DFT results

W4S3Se5 in No. 156, Cl substituting for Se (site 3 of 5), 1 in every 15 substituted by r2SCAN+D3(BJ) (remark: doubtful) -> total magnetic moment per cell 0.250 μ_B, largest single-site spin moment (m_max) 0.060 μ_B
NiO in R-3m, Sb substituting for Ni, 1 in 14 by PW91 (remark: doubtful: the moment doesn't fit the electron count, so bands are partly filled on this k-mesh) -> total magnetic moment per cell 1.49 μ_B, largest single-site spin moment (m_max) 1.327 μ_B
GaAl5N6 in No. 8, neutral interstitial H atom, supercell of 36 atoms by DFT (LDA) -> total magnetic moment per cell 0.926 μ_B, largest single-site spin moment (m_max) 0.237 μ_B
GaAl4P5 in No. 8, neutral Al-site vacancy (site 3 of 4), supercell of 30 atoms by WC (remark: doubtful: the moment doesn't fit the electron count, so bands are partly filled on this k-mesh) -> total magnetic moment per cell 1.376 μ_B, largest single-site spin moment (m_max) 0.177 μ_B
K2ClBr in No. 166, S substituting for Cl, 1 in every 7 substituted by DFT-PBEsol -> total magnetic moment per cell 0.999 μ_B, largest single-site spin moment (m_max) 0.493 μ_B
AlF3 in Cmcm, Si substituting for Al (site 1 of 2), 1 in 6 by DFT-PBE -> total magnetic moment per cell 1 μ_B, largest single-site spin moment (m_max) 0.260 μ_B
Ge2SSe, Sb substituting for S (site 1 of 2) in a sheet, 25% Sb substitution by DFT-PBE (remark: doubtful: the moment doesn't fit the electron count, so bands are partly filled on this k-mesh) -> total magnetic moment per cell 0.555 μ_B, largest single-site spin moment (m_max) 0.057 μ_B
Mo2S3Se in No. 156, neutral Mo-site vacancy (next to 6 S), supercell of 24 atoms by DFT (LDA) -> total magnetic moment per cell 0.000 μ_B, largest single-site spin moment (m_max) 0.000 μ_B
tetragonal CsPb2Br5 in No. 140, Ba substituting for Cs, 1 in every 4 substituted by DFT-PBE -> total magnetic moment per cell 1 μ_B, largest single-site spin moment (m_max) 0.059 μ_B
Si3Se2O4 in C2, Sb substituting for Si (4-fold site), 1 in 9 by r2SCAN+rVV10 (remark: doubtful) -> total magnetic moment per cell 0.333 μ_B, largest single-site spin moment (m_max) 0.092 μ_B
VCoSi in No. 216, neutral Si antisite on the vanadium site, supercell of 24 atoms by DFT-PBE (remark: doubtful: the moment doesn't fit the electron count, so bands are partly filled on this k-mesh) -> total magnetic moment per cell 0.883 μ_B, largest single-site spin moment (m_max) 0.058 μ_B
orthorhombic tridymite (silicon dioxide) in No. 20, neutral Si-site vacancy, supercell of 36 atoms by vdW-DF-C09 -> total magnetic moment per cell 2 μ_B, largest single-site spin moment (m_max) 0.792 μ_B